{"formula": "the aqueous half-reaction [RuOF4(H2O)] + 2 e⁻ ⇌ [RuF4(OH)2]²⁻", "xc": "ωB97M-V/C-PCM//B3LYP-D4 with no outer waters and a literature proton hydration energy", "remark": "the same calculation in ωB97M-V/SMD missed its lab check", "standard half-cell reduction potential versus SHE [V]": 1.97}
{"formula": "the aqueous half-reaction [RuF3(OH)2(H2O)]⁻ + H⁺ + e⁻ ⇌ [RuF3(OH)(H2O)2]⁻", "xc": "PBE0-D3(BJ)/SMD//B3LYP-D4 with no outer waters", "remark": "the same calculation in ωB97M-V/SMD missed its lab check; the method's mean absolute error on like measurements is 0.38 V", "standard half-cell reduction potential versus SHE [V]": 0.33}
{"formula": "aqueous half-reaction [MoO4]²⁻ + 2 H2O + H⁺ + e⁻ ⇌ [MoO(OH)5]²⁻", "xc": "r2SCAN-D4/SMD//B3LYP-D4 with 12 explicit outer waters", "remark": "the method's mean absolute error on like measurements is 0.30 V", "standard half-cell reduction potential versus SHE [V]": -0.97}
{"formula": "aqueous half-reaction [MoOCl2(OH)(H2O)2] + e⁻ ⇌ [MoCl2(OH)3(H2O)]⁻", "xc": "ωB97M-V/C-PCM//B3LYP-D4 with no outer waters and a literature proton hydration energy", "remark": "the same calculation in ωB97M-V/SMD missed its lab check", "standard half-cell reduction potential versus SHE [V]": 0.11}
{"formula": "aqueous half-reaction [Cu(NH3)(H2O)4]²⁺ + e⁻ ⇌ [Cu(NH3)(H2O)2]⁺ + 2 H2O", "xc": "LC-ωPBE-D3(BJ)/SMD//B3LYP-D4 with no outer waters and a literature proton hydration energy", "remark": "the same calculation in ωB97M-V/SMD missed its lab check; the method's mean absolute error on like measurements is 0.44 V", "standard half-cell reduction potential versus SHE [V]": 0.86}
{"formula": "the aqueous half-reaction [Mn(HO2)2(H2O2)(OH)(H2O)2] + e⁻ ⇌ [Mn(HO2)3(H2O)3]⁻", "case": "ligand, in any protonation state: peroxide", "xc": "ωB97M-V/SMD//B3LYP-D4 with 12 explicit outer waters", "remark": "the method's mean absolute error on like measurements is 0.19 V", "standard half-cell reduction potential versus SHE [V]": 0.28}
{"formula": "aqueous half-reaction [WO2(OH)2(H2O)2] + H⁺ + e⁻ ⇌ [WO(OH)3(H2O)2]", "xc": "r2SCAN-D4/SMD//B3LYP-D4 with no outer waters", "remark": "the same calculation in ωB97M-V/SMD missed its lab check; the method's mean absolute error on like measurements is 0.26 V", "standard half-cell reduction potential versus SHE [V]": -0.89}
{"formula": "the aqueous half-reaction [Cu(C4H4NO2)(H2O)4]⁺ + e⁻ ⇌ [Cu(C4H4NO2)(H2O)] + 3 H2O", "case": "ligand, in any protonation state: succinimidate", "xc": "PBE0-D3(BJ)/SMD//B3LYP-D4 with 12 explicit outer waters", "remark": "the method's mean absolute error on like measurements is 0.19 V", "standard half-cell reduction potential versus SHE [V]": 0.42}